DFT results

## Er-substituted polar orthorhombic ZrO2 with Er on 6.25% of cation sites and 1.56% of the O sites vacant to compensate it, (111) film, biaxial strain ε = +2%, one quasi-random cation arrangement in a Zr30Er2O63 cell
r²SCAN+rVV10 results
mean Born effective charge on Er atoms: 3.94 e
mean Born effective charge on Zr atoms: 5.34 e
mean Born effective charge on O atoms: -2.67 e